With HSE06, we obtain for the N_C–Be_C pair in diamond (carbon) (in its lowest form at each charge) a change in formation energy at a hydrostatic volume change of -1.5% (charge -1, Fermi level at the valence band top) of 130 meV, a change in formation energy at a hydrostatic volume change of +1.5% (charge -1, Fermi level at the valence band top) of -131 meV, a change in formation energy at -2% biaxial strain in the (001) plane in the most favourable orientation (charge -1, Fermi level at the valence band top) of 145 meV, a change in formation energy at +2% biaxial strain in the (001) plane in the most favourable orientation (charge -1, Fermi level at the valence band top) of -575 meV, a change in formation energy at -1% strain under uniaxial stress along [110] in the most favourable orientation (charge -1, Fermi level at the valence band top) of 17 meV and a change in formation energy at +1% strain under uniaxial stress along [110] in the most favourable orientation (charge -1, Fermi level at the valence band top) of -145 meV.
Calculations on the V_P–N_P pair in zincblende indium phosphide in #216 (in its lowest form at each charge) with HSE06 yield a change in formation energy at a hydrostatic volume change of -1.5% (charge +1, Fermi level at the valence band top) of -220 meV, a change in formation energy at a hydrostatic volume change of +1.5% (charge +1, Fermi level at the valence band top) of 195 meV, a change in formation energy at -2% biaxial strain in the (001) plane in the most favourable orientation (charge +1, Fermi level at the valence band top) of -329 meV, a change in formation energy at +2% biaxial strain in the (001) plane in the most favourable orientation (charge +1, Fermi level at the valence band top) of 242 meV, a change in formation energy at -1% strain under uniaxial stress along [110] in the most favourable orientation (charge +1, Fermi level at the valence band top) of -83 meV and a change in formation energy at +1% strain under uniaxial stress along [110] in the most favourable orientation (charge +1, Fermi level at the valence band top) of 43 meV.
Calculations on the B_Si–Au_Si pair in diamond cubic silicon in #227 (in its lowest form at each charge) with HSE06 yield a change in formation energy at a hydrostatic volume change of -1.5% (charge +1, Fermi level at the valence band top) of -137 meV, a change in formation energy at a hydrostatic volume change of +1.5% (charge +1, Fermi level at the valence band top) of 129 meV, a change in formation energy at -1% strain under uniaxial stress along [110] in the most favourable orientation (charge +1, Fermi level at the valence band top) of -21 meV and a change in formation energy at +1% strain under uniaxial stress along [110] in the most favourable orientation (charge +1, Fermi level at the valence band top) of 34 meV.
With HSE06, we obtain for the Ta_Hf–C_O pair in ordered Hf0.5Zr0.5O2 in #7 (an ordered alloy, in its lowest form at each charge) (remark: not checked against measurements) a change in formation energy at a hydrostatic volume change of -1.5% (charge -3, Fermi level at the valence band top) of 203 meV, a change in formation energy at a hydrostatic volume change of +1.5% (charge -3, Fermi level at the valence band top) of -190 meV, a change in formation energy at -2% biaxial strain in the (001) plane (charge -3, Fermi level at the valence band top) of 146 meV, a change in formation energy at +2% biaxial strain in the (001) plane (charge -3, Fermi level at the valence band top) of -247 meV, a change in formation energy at -1% strain under uniaxial stress along [100] (charge -3, Fermi level at the valence band top) of -14 meV and a change in formation energy at +1% strain under uniaxial stress along [100] (charge -3, Fermi level at the valence band top) of 4 meV.
With HSE06, we obtain for the V_N–Si_B pair in zincblende boron nitride (in its lowest form at each charge) (remark: not checked against measurements) a change in formation energy at a hydrostatic volume change of -1.5% (charge +2, Fermi level at the valence band top) of 190 meV, a change in formation energy at a hydrostatic volume change of +1.5% (charge +2, Fermi level at the valence band top) of -193 meV, a change in formation energy at -2% biaxial strain in the (001) plane in the most favourable orientation (charge +2, Fermi level at the valence band top) of 566 meV, a change in formation energy at +2% biaxial strain in the (001) plane in the most favourable orientation (charge +2, Fermi level at the valence band top) of -72 meV, a change in formation energy at -1% strain under uniaxial stress along [110] in the most favourable orientation (charge +2, Fermi level at the valence band top) of 150 meV and a change in formation energy at +1% strain under uniaxial stress along [110] in the most favourable orientation (charge +2, Fermi level at the valence band top) of -61 meV.
With HSE06, we obtain for the Sb_Sn–In_Sn pair in tetragonal rutile tin dioxide (in its lowest form at each charge) (remark: the supercell may bias an open shell's anisotropy; not checked against measurements) a change in formation energy at a hydrostatic volume change of -1.5% (charge +1, Fermi level at the valence band top) of 44 meV, a change in formation energy at a hydrostatic volume change of +1.5% (charge +1, Fermi level at the valence band top) of -46 meV, a change in formation energy at -2% biaxial strain in the (001) plane (charge +1, Fermi level at the valence band top) of 44 meV, a change in formation energy at +2% biaxial strain in the (001) plane (charge +1, Fermi level at the valence band top) of -65 meV, a change in formation energy at -1% strain under uniaxial stress along [100] (charge +1, Fermi level at the valence band top) of 1 meV and a change in formation energy at +1% strain under uniaxial stress along [100] (charge +1, Fermi level at the valence band top) of -9 meV.
With HSE06, we obtain for Hf on Ga's site next to N on O's site in β-Ga2O3 in C2/m (in its lowest form at each charge) (remark: the pair may not be bound; not checked against measurements) a change in formation energy at a hydrostatic volume change of -1.5% (charge +2, Fermi level at the valence band top) of 186 meV, a change in formation energy at a hydrostatic volume change of +1.5% (charge +2, Fermi level at the valence band top) of -184 meV, a change in formation energy at -2% biaxial strain in the (001) plane (charge +2, Fermi level at the valence band top) of 700 meV, a change in formation energy at +2% biaxial strain in the (001) plane (charge +2, Fermi level at the valence band top) of -464 meV, a change in formation energy at -1% strain under uniaxial stress along [100] (charge +2, Fermi level at the valence band top) of 134 meV and a change in formation energy at +1% strain under uniaxial stress along [100] (charge +2, Fermi level at the valence band top) of -126 meV.
Calculations on the H_i–N_O pair in α-quartz germanium dioxide in #152 (in its lowest form at each charge) with HSE06 (remark: not checked against measurements) yield a change in formation energy at a hydrostatic volume change of -1.5% (charge 0) of 16 meV, a change in formation energy at a hydrostatic volume change of +1.5% (charge 0) of -16 meV, a change in formation energy at -2% biaxial strain in the (001) plane (charge 0) of 32 meV, a change in formation energy at +2% biaxial strain in the (001) plane (charge 0) of -36 meV, a change in formation energy at -1% strain under uniaxial stress along [100] in the most favourable orientation (charge 0) of -3 meV and a change in formation energy at +1% strain under uniaxial stress along [100] in the most favourable orientation (charge 0) of -23 meV.
Calculations on the Al_Hf–Al_Hf pair in baddeleyite-type hafnium oxide (in its lowest form at each charge) with HSE06 (remark: not checked against measurements) yield a change in formation energy at a hydrostatic volume change of -1.5% (charge 0) of -172 meV, a change in formation energy at a hydrostatic volume change of +1.5% (charge 0) of 148 meV, a change in formation energy at -2% biaxial strain in the (001) plane (charge 0) of -863 meV, a change in formation energy at +2% biaxial strain in the (001) plane (charge 0) of 542 meV, a change in formation energy at -1% strain under uniaxial stress along [100] (charge 0) of -82 meV and a change in formation energy at +1% strain under uniaxial stress along [100] (charge 0) of 75 meV.
With HSE06, we obtain for N on O's site next to N on O's site in cubic Sc2O3 in Ia-3 (in its lowest form at each charge) (remark: the supercell may bias an open shell's anisotropy; not checked against measurements) a change in formation energy at a hydrostatic volume change of -1.5% (charge +1, Fermi level at the valence band top) of 51 meV, a change in formation energy at a hydrostatic volume change of +1.5% (charge +1, Fermi level at the valence band top) of -53 meV, a change in formation energy at -2% biaxial strain in the (001) plane in the most favourable orientation (charge +1, Fermi level at the valence band top) of -179 meV, a change in formation energy at +2% biaxial strain in the (001) plane in the most favourable orientation (charge +1, Fermi level at the valence band top) of -156 meV, a change in formation energy at -1% strain under uniaxial stress along [110] in the most favourable orientation (charge +1, Fermi level at the valence band top) of -71 meV and a change in formation energy at +1% strain under uniaxial stress along [110] in the most favourable orientation (charge +1, Fermi level at the valence band top) of -32 meV.
With HSE06, we obtain for the Li_i–C_Si pair in α-quartz silica (in its lowest form at each charge) (remark: not checked against measurements) a change in formation energy at a hydrostatic volume change of -1.5% (charge -1, Fermi level at the valence band top) of 66 meV, a change in formation energy at a hydrostatic volume change of +1.5% (charge -1, Fermi level at the valence band top) of -56 meV, a change in formation energy at -2% biaxial strain in the (001) plane (charge -1, Fermi level at the valence band top) of 329 meV, a change in formation energy at +2% biaxial strain in the (001) plane (charge -1, Fermi level at the valence band top) of -283 meV, a change in formation energy at -1% strain under uniaxial stress along [100] in the most favourable orientation (charge -1, Fermi level at the valence band top) of 44 meV and a change in formation energy at +1% strain under uniaxial stress along [100] in the most favourable orientation (charge -1, Fermi level at the valence band top) of -108 meV.
Calculations on the O_C–Mg_Si pair in 4H-silicon carbide (in its lowest form at each charge) with HSE06 (remark: not checked against measurements) yield a change in formation energy at a hydrostatic volume change of -1.5% (charge -1, Fermi level at the valence band top) of 155 meV, a change in formation energy at a hydrostatic volume change of +1.5% (charge -1, Fermi level at the valence band top) of -160 meV, a change in formation energy at -2% biaxial strain in the (001) plane (charge -1, Fermi level at the valence band top) of 179 meV, a change in formation energy at +2% biaxial strain in the (001) plane (charge -1, Fermi level at the valence band top) of -396 meV, a change in formation energy at -1% strain under uniaxial stress along [100] in the most favourable orientation (charge -1, Fermi level at the valence band top) of -37 meV and a change in formation energy at +1% strain under uniaxial stress along [100] in the most favourable orientation (charge -1, Fermi level at the valence band top) of -107 meV.
With HSE06, we obtain for the O_i–Zr_Y pair in bixbyite yttrium oxide (in its lowest form at each charge) (remark: not checked against measurements) a change in formation energy at a hydrostatic volume change of -1.5% (charge +1, Fermi level at the valence band top) of 9 meV, a change in formation energy at a hydrostatic volume change of +1.5% (charge +1, Fermi level at the valence band top) of -8 meV, a change in formation energy at -2% biaxial strain in the (001) plane in the most favourable orientation (charge +1, Fermi level at the valence band top) of -25 meV, a change in formation energy at +2% biaxial strain in the (001) plane in the most favourable orientation (charge +1, Fermi level at the valence band top) of -29 meV, a change in formation energy at -1% strain under uniaxial stress along [110] in the most favourable orientation (charge +1, Fermi level at the valence band top) of -36 meV and a change in formation energy at +1% strain under uniaxial stress along [110] in the most favourable orientation (charge +1, Fermi level at the valence band top) of -53 meV.
With HSE06, we obtain for the F_O–Al_Si pair in zircon-type hafnium silicate (in its lowest form at each charge) (remark: not checked against measurements) a change in formation energy at a hydrostatic volume change of -1.5% (charge 0) of 93 meV, a change in formation energy at a hydrostatic volume change of +1.5% (charge 0) of -93 meV, a change in formation energy at -2% biaxial strain in the (001) plane (charge 0) of 69 meV, a change in formation energy at +2% biaxial strain in the (001) plane (charge 0) of -52 meV, a change in formation energy at -1% strain under uniaxial stress along [100] in the most favourable orientation (charge 0) of -14 meV and a change in formation energy at +1% strain under uniaxial stress along [100] in the most favourable orientation (charge 0) of -42 meV.
Calculations on Co_i in zincblende gallium arsenide (in its lowest form at each charge) with HSE06 yield a change in formation energy at a hydrostatic volume change of -1.5% (charge +1, Fermi level at the valence band top) of 48 meV, a change in formation energy at a hydrostatic volume change of +1.5% (charge +1, Fermi level at the valence band top) of -45 meV, a change in formation energy at -2% biaxial strain in the (001) plane (charge +1, Fermi level at the valence band top) of 151 meV, a change in formation energy at +2% biaxial strain in the (001) plane (charge +1, Fermi level at the valence band top) of 64 meV, a change in formation energy at -1% strain under uniaxial stress along [110] (charge +1, Fermi level at the valence band top) of 77 meV and a change in formation energy at +1% strain under uniaxial stress along [110] (charge +1, Fermi level at the valence band top) of 16 meV.
Calculations on In_Zn in zincblende zinc selenide (in its lowest form at each charge) with HSE06 (remark: not checked against measurements) yield a change in formation energy at a hydrostatic volume change of -1.5% (charge +1, Fermi level at the valence band top) of 84 meV, a change in formation energy at a hydrostatic volume change of +1.5% (charge +1, Fermi level at the valence band top) of -80 meV, a change in formation energy at -2% biaxial strain in the (001) plane (charge +1, Fermi level at the valence band top) of 153 meV, a change in formation energy at +2% biaxial strain in the (001) plane (charge +1, Fermi level at the valence band top) of 6 meV, a change in formation energy at -1% strain under uniaxial stress along [110] (charge +1, Fermi level at the valence band top) of 68 meV and a change in formation energy at +1% strain under uniaxial stress along [110] (charge +1, Fermi level at the valence band top) of 2 meV.
With HSE06, we obtain for the N_O–B_Si pair in disilicon dinitride oxide in #36 (in its lowest form at each charge) (remark: the supercell may bias an open shell's anisotropy; not checked against measurements) a change in formation energy at a hydrostatic volume change of -1.5% (charge 0) of -77 meV, a change in formation energy at a hydrostatic volume change of +1.5% (charge 0) of 84 meV, a change in formation energy at -2% biaxial strain in the (001) plane (charge 0) of -144 meV, a change in formation energy at +2% biaxial strain in the (001) plane (charge 0) of 167 meV, a change in formation energy at -1% strain under uniaxial stress along [100] (charge 0) of -32 meV and a change in formation energy at +1% strain under uniaxial stress along [100] (charge 0) of 28 meV.
With HSE06, we obtain for the Mg_Ga–Cd_Ga pair in zincblende gallium phosphide (in its lowest form at each charge) (remark: a doubtful electronic state; not checked against measurements) a change in formation energy at a hydrostatic volume change of -1.5% (charge 0) of 130 meV, a change in formation energy at a hydrostatic volume change of +1.5% (charge 0) of -128 meV, a change in formation energy at -2% biaxial strain in the (001) plane in the most favourable orientation (charge 0) of 3 meV, a change in formation energy at -1% strain under uniaxial stress along [110] in the most favourable orientation (charge 0) of -76 meV and a change in formation energy at +1% strain under uniaxial stress along [110] in the most favourable orientation (charge 0) of -92 meV.
With HSE06, we obtain for the Zn_Al–N_O pair in α-alumina (in its lowest form at each charge) (remark: the supercell may bias an open shell's anisotropy; not checked against measurements) a change in formation energy at a hydrostatic volume change of -1.5% (charge 0) of 188 meV, a change in formation energy at a hydrostatic volume change of +1.5% (charge 0) of -187 meV, a change in formation energy at -2% biaxial strain in the (001) plane (charge 0) of 362 meV, a change in formation energy at +2% biaxial strain in the (001) plane (charge 0) of -408 meV, a change in formation energy at -1% strain under uniaxial stress along [100] in the most favourable orientation (charge 0) of 50 meV and a change in formation energy at +1% strain under uniaxial stress along [100] in the most favourable orientation (charge 0) of -95 meV.
Calculations on a vanadium substitutional on aluminum in wurtzite aluminum nitride in #186 (in its lowest form at each charge) with HSE06 (remark: not checked against measurements) yield a change in formation energy at a hydrostatic volume change of -1.5% (charge +2, Fermi level at the valence band top) of 22 meV, a change in formation energy at a hydrostatic volume change of +1.5% (charge +2, Fermi level at the valence band top) of -21 meV, a change in formation energy at -2% biaxial strain in the (001) plane (charge +2, Fermi level at the valence band top) of -275 meV, a change in formation energy at +2% biaxial strain in the (001) plane (charge +2, Fermi level at the valence band top) of 264 meV, a change in formation energy at -1% strain under uniaxial stress along [100] (charge +2, Fermi level at the valence band top) of -58 meV and a change in formation energy at +1% strain under uniaxial stress along [100] (charge +2, Fermi level at the valence band top) of 52 meV.
Calculations on the N_O–Mg_Zr pair in baddeleyite (zirconia) (in its lowest form at each charge) with HSE06 (remark: the supercell may bias an open shell's anisotropy; not checked against measurements) yield a change in formation energy at a hydrostatic volume change of -1.5% (charge +2, Fermi level at the valence band top) of 84 meV, a change in formation energy at a hydrostatic volume change of +1.5% (charge +2, Fermi level at the valence band top) of -112 meV, a change in formation energy at -2% biaxial strain in the (001) plane (charge +2, Fermi level at the valence band top) of 41 meV, a change in formation energy at +2% biaxial strain in the (001) plane (charge +2, Fermi level at the valence band top) of -255 meV, a change in formation energy at -1% strain under uniaxial stress along [100] (charge +2, Fermi level at the valence band top) of 14 meV and a change in formation energy at +1% strain under uniaxial stress along [100] (charge +2, Fermi level at the valence band top) of -31 meV.
Calculations on the H_i–Y_Zr pair in zirconium silicate in #141 (in its lowest form at each charge) with HSE06 (remark: the pair may not be bound; not checked against measurements) yield a change in formation energy at a hydrostatic volume change of -1.5% (charge -2, Fermi level at the valence band top) of 246 meV, a change in formation energy at a hydrostatic volume change of +1.5% (charge -2, Fermi level at the valence band top) of -250 meV, a change in formation energy at -2% biaxial strain in the (001) plane (charge -2, Fermi level at the valence band top) of 295 meV, a change in formation energy at +2% biaxial strain in the (001) plane (charge -2, Fermi level at the valence band top) of -292 meV, a change in formation energy at -1% strain under uniaxial stress along [100] in the most favourable orientation (charge -2, Fermi level at the valence band top) of 41 meV and a change in formation energy at +1% strain under uniaxial stress along [100] in the most favourable orientation (charge -2, Fermi level at the valence band top) of -95 meV.
With HSE06, we obtain for the S_O–Na_Zn pair in zincite (zinc oxide) (in its lowest form at each charge) (remark: the pair may not be bound; not checked against measurements) a change in formation energy at a hydrostatic volume change of -1.5% (charge -1, Fermi level at the valence band top) of 212 meV, a change in formation energy at a hydrostatic volume change of +1.5% (charge -1, Fermi level at the valence band top) of -212 meV, a change in formation energy at -2% biaxial strain in the (001) plane (charge -1, Fermi level at the valence band top) of 338 meV, a change in formation energy at +2% biaxial strain in the (001) plane (charge -1, Fermi level at the valence band top) of -379 meV, a change in formation energy at -1% strain under uniaxial stress along [100] in the most favourable orientation (charge -1, Fermi level at the valence band top) of 30 meV and a change in formation energy at +1% strain under uniaxial stress along [100] in the most favourable orientation (charge -1, Fermi level at the valence band top) of -68 meV.
Calculations on Sn_B in zincblende boron arsenide (in its lowest form at each charge) with HSE06 (remark: a charge isn't stable at this strain; not checked against measurements) yield a change in formation energy at a hydrostatic volume change of -1.5% (charge 0) of 324 meV, a change in formation energy at a hydrostatic volume change of +1.5% (charge 0) of -315 meV, a change in formation energy at -2% biaxial strain in the (001) plane (charge 0) of 604 meV, a change in formation energy at +2% biaxial strain in the (001) plane (charge 0) of -730 meV, a change in formation energy at -1% strain under uniaxial stress along [110] (charge 0) of 146 meV and a change in formation energy at +1% strain under uniaxial stress along [110] (charge 0) of -194 meV.